compound & theory & remark & diffusion barrier of interstitial C along [1-210] [eV] & diffusion barrier of interstitial C along [10-1-1] [eV] \\
\hline
C grain-boundary diffusion in the (10-12)[1-210] symmetric tilt GB of HCP Ru & RPBE & the same calculation in r2SCAN missed its lab check & 0.77 & 1.94 \\